DFT results

* H-elimination step cyclo[C(CH₂CH₃)CH₂CH₂CH₂CH₂]* → cyclo[C(CH₂CH₃)CH₂CH₂CH₂CH]* + H* on an Rh(211) slab: optB88-vdW//rev-vdW-DF2 (remark: the same calculation in rev-vdW-DF2 missed its lab check) E_TS − E_IS, with the adsorbed reactant as initial state 0.07 eV
* surface reaction CCCHCHCC_ads → CCCHCCC_ads + H_ads on single-crystal Mo(321): rev-vdW-DF2 (remark: this method missed its lab check) E_TS − E_IS, with the adsorbed reactant as initial state 1.00 eV
* the reaction Al(iPr-amd)Cl2* → Al(iPr-amd)Cl* + Cl* on Al/Co-terminated CoAl(110), iPr-amd: N,N'-diisopropylacetamidinate: rev-vdW-DF2 (remark: this method missed its lab check; the program warned about an electronic state) E_TS − E_IS, with the adsorbed reactant as initial state 0.15 eV
* reaction Al(C2H5)2(Cp)* → Al(C2H5)(Cp)* + C2H5* on Al-terminated θ-CuAl2(001): RPBE//rev-vdW-DF2 (remark: the reactant is unbound in this method, so this means little) E_TS − E_IS, with the adsorbed reactant as initial state 0.12 eV
* elementary step O₂* → 2 O* on IrAl(110) with mixed Al/Ir termination: optB88-vdW//rev-vdW-DF2 (remark: the same calculation in rev-vdW-DF2 missed its lab check; it probably has a faster way to split; the saddle is mainly another motion than the bond's breaking) E_TS − E_IS, with the adsorbed reactant as initial state 0.07 eV, transition-state energy relative to the gas-phase reactant -1.31 eV
* formation of Al(CH₃CH(CH₂)CH₃)* and Br* from Al(CH₃CH(CH₂)CH₃)Br* on the Al-terminated (110) facet of Al₃Ta: rev-vdW-DF2 (remark: this method missed its lab check) E_TS − E_IS, with the adsorbed reactant as initial state 0.39 eV
* the reaction CO* → C* + O* on Ir(211): optB88-vdW//rev-vdW-DF2 (remark: the same calculation in rev-vdW-DF2 missed its lab check) E_TS − E_IS, with the adsorbed reactant as initial state 2.17 eV, transition-state energy relative to the gas-phase reactant -0.23 eV
* I transfer from adsorbed SiI₂OC(CH₃)(CHC(CH₃)(O)) to the Si-terminated (011) surface of MnP-type RhSi (lattice constants b < a < c) to form SiIOC(CH₃)(CHC(CH₃)(O))* and I*: RPBE//rev-vdW-DF2 (remark: the barrier may be too low, as DFT didn't follow the whole path) E_TS − E_IS, with the adsorbed reactant as initial state 0.26 eV